Formula, Space group, System, Theory, Remark, Result
Ru₂Al₃ intermetallic, I4/mmm, "Ge diffusion via vacancies, occupying the Al lattice site, associated with a missing Al atom", r2SCAN meta-GGA, -, "Q_B(Ge, TS) from Bader charge analysis -0.34 e; local magnetic moment on Ge in the transition state 0 Bohr magnetons; saddle-point relaxation volume -5.8 Å^3; closest Ge-Ru contact in the saddle-point configuration 2.48 Å; closest Ge-Al contact in the saddle-point configuration 2.57 Å"
amorphous Ga-Zn oxide (Ga:Zn = 5:1), -, "Ga atom (bonded to 4 O; 3.86 Å from the defect) at interstitial H (charge -1; as H on metal; nearest metals Ga at 1.6 Å, Zn at 2.0 Å, Ga at 3.1 Å, Zn at 3.1 Å and Zn at 3.2 Å)", r2SCAN meta-GGA, "not checked against measurements; a learned potential made the glass; usually not the lowest form at this charge; includes a lasting rearrangement of the glass; without the cell's charged background, about 0.2 eV higher per unit of positive charge; with the core hole its sign may differ", initial-state contribution to the Ga 1s binding energy shift from the average over Ga atoms in the defect-free film -0.38 eV; initial-state Ga 1s core-level binding energy shift relative to the same atom in the defect-free structure -0.14 eV
"Si_2O≡Si• dangling bond with added SH, near the Al₂O₃/Si(001) interface", -, "at a depth of 0.6 Å in Si, measured from interface 2 between its lower (001) face and Al₂O₃", HSE06 hybrid DFT, one site in one model; the passivant also bonds to other atoms, net magnetic moment (spin only) in charge state 0 0.00 Bohr magnetons
α-cristobalite SiO₂(101) with 4.9 Q³ silanols/nm², -, "C atom (in C12H30HfN3; bonded to 3 H and C; one of 6 alike) of the adsorbed product of the step O-H* + Hf(NEt2)4 → O-Hf(NEt2)3* + HNEt2, at a coverage of 0.61/nm²", r²SCAN ΔSCF on r²SCAN+rVV10 geometries, not checked against measurements; the product may have lower forms, core-level C 1s binding-energy shift (relative to C bonded to 3 H and C in gaseous Hf(NEt2)4) -0.17 eV
Ru, P63/mmc, "ordered alloy with Al on 1 of 16 Ru sites, neutral Ru15Al cell of symmetry P-6m2, in tension along [0001], other stresses relaxed", DFT (PBEsol), not checked against measurements; earlier instabilities weren't tested; the pure host has one before its peak, "theoretical tensile strength, taken at the first true-stress peak 36.0 GPa; engineering strain at the peak of the tensile stress–strain curve 12.5 %; solute-induced relative change in the host's ideal strength in tension -24.4 %"
Gd-substituted polar orthorhombic Hf₀.₅Zr₀.₅O₂ with Gd on 12.5% of cation sites and 3.12% of the O sites vacant to compensate it, -, "coherent with the (111) plane of the polar phase at -2% biaxial strain, in its own most stable orientation, one SQS supercell (Hf₁₄Zr₁₄Gd₄O₆₂)", DFT (PBEsol), not checked against measurements; 4f levels left out, theoretical band gap E_g (counting any defect levels) 3.75 eV
atomic H adsorbed on Al/Sc-terminated Al3Sc(111) precovered with 10.3 Sc per nm², -, 1.16 nm² cell, r²SCAN+rVV10//rev-vdW-DF2, the same calculation in rev-vdW-DF2 missed its lab check on clean surfaces; may include the slab's own magnetism; the program warned about an electronic state, ΔE_f (vs. H₂(g)) -1.13 eV; adsorption energy penalty vs. the clean surface (positive = weaker binding) -0.63 eV
"germanium-doped Hf₀.₇₅Zr₀.₂₅O₂ in the polar Pca2_1 phase, Ge on 6.25% of cation sites", -, "zero stress, one Hf₂₃Zr₇Ge₂O₆₄ SQS supercell, coherent switching path through the t-phase", DFT (PBEsol), not checked against measurements, "ferroelectric switching barrier 37.5 meV per formula unit; ΔE between final and initial polarization states, E_final − E_initial, with dopants kept on their original sites 7.4 meV per formula unit; ferroelectric polarization P_s along c, half of the total reversal 2P_s 46.1 μC cm⁻²"
bulk MnCl2, R-3m, etch reaction MnCl2(s) + NMe3(g) → MnCl2(NMe3)(g), HSE06-D3(BJ)//r²SCAN+rVV10, only r2SCAN+rVV10 has a lab check's verdict, net reaction energy per atom removed 1.24 eV
titanium nitride (TiN), Fm3̄m, "solute Y atoms, Δμ_i ≤ 0 and vacancy E_f ≥ 0 as the only bounds on the rich limits, no limits from other compounds", optB86b-vdW on r²SCAN geometries, the same calculation in r2SCAN missed its lab check, "equilibrium activation energy Q for diffusion via Ti vacancies in the Ti-rich limit, measured from its lowest-energy site 6.08 eV; activation energy for Ti-vacancy-mediated diffusion at equilibrium under N-rich conditions, referenced to the most stable site 3.57 eV"
OsAl intermetallic, Pm3̄m, "Sb diffusion via vacancies, occupying the Os lattice site, associated with a missing Os atom", r2SCAN meta-GGA, this method missed its lab check; an upper bound, extrinsic diffusion activation energy (fixed vacancy concentration) 2.84 eV
amorphous Ga₂O₃, -, "O atom (bonded to 3 Ga at 1.85 to 1.88 Å) (the lower in coupling of 2 such), pristine, quenched model 8", r²SCAN with semicore states, such values missed their lab check; a learned potential made the glass, C_Q(¹⁷O) 4.91 MHz